Simulation summary

At the ωB97X-D3(BJ) level, gaseous PtF5⁻ (singlet, anion of: platinum pentafluoride) shows a shortest center-to-ligand Pt-F distance of 1.861 angstrom, a longest center-to-ligand Pt–F distance of 1.930 angstrom, a θ_min(F–Pt–F) of 90 degrees and a largest F–Pt–F bond angle of 173 degrees.